Simulation summary

formula; system; theory; remark; result
clean Si(100)-p(2×2) asymmetric-dimer surface after addition of 8.5 F/nm²; one impact of a neutral 25 eV Ar atom, normal incidence at 0 K, aimed 0.1 Å off the highest Si, the path missing an F 1.4 Å above the top by 0.78 Å and a top-level Si by 0.10 Å, z measured downward from the host's highest atom, negative above it; r²SCAN molecular dynamics; one trajectory, not a mean; "kinetic energy of the slab (at 1.2 fs) 0.00 eV; kinetic energy of the slab (at 7.1 fs) 0.00 eV; kinetic energy of the slab (at 13 fs) 0.07 eV; kinetic energy of the slab (at 20.4 fs) 3.85 eV; kinetic energy of the slab (at 30.6 fs) 14.21 eV; kinetic energy of the slab (at 52.7 fs) 15.95 eV"
Ge(100)-(2×1) surface with all dimers doubly occupied by Cl (one per dimer atom); one impact of a neutral 25 eV Ar atom, θ = 0°, impact point 0.1 Å from the topmost atom, Cl, trajectory 0.10 Å from Cl sitting 2.0 Å above the top and 0.69 Å from top-level Ge, T = 0 K, depth measured downward from the host's top atom, negative above it; r²SCAN molecular dynamics; one trajectory, not a mean; "kinetic energy of the slab (at 1.2 fs) 0.00 eV; kinetic energy of the slab (at 7.1 fs) 0.00 eV; kinetic energy of the slab (at 13 fs) 0.01 eV; kinetic energy of the slab (at 19.3 fs) 0.57 eV; kinetic energy of the slab (at 25.9 fs) 6.90 eV; kinetic energy of the slab (at 40.2 fs) 20.02 eV"
HfO2(-111) (monoclinic, clean surface); one impact of a neutral 25 eV Kr atom, incidence along the surface normal, impact parameter 0.80 Å with respect to O at 1.2 Å depth and 1.59 Å with respect to Hf at 1.2 Å depth, surface temperature 0 K, depth counted downward from the top host atom; r²SCAN molecular dynamics; one trajectory, not a mean; "kinetic energy of the slab (at 1.3 fs) 0.00 eV; kinetic energy of the slab (at 9.8 fs) 0.00 eV; kinetic energy of the slab (at 18.4 fs) 0.00 eV; kinetic energy of the slab (at 27 fs) 0.05 eV; kinetic energy of the slab (at 35.7 fs) 0.96 eV; kinetic energy of the slab (at 47.2 fs) 5.91 eV"
clean Ru(0001); one impact of a neutral 25 eV H atom, normal incidence, impact parameters 0.77 Å to top-layer Ru and 1.30 Å to Ru at depth 2.0 Å, slab at 0 K, depth measured from the topmost host atom, positive inward; r²SCAN molecular dynamics; "one trajectory, not a mean; leaves out the loss to the electrons, which may be larger"; "kinetic energy of the slab (at 13.5 fs) 0.98 eV; kinetic energy of the slab (at 59.4 fs) 0.30 eV"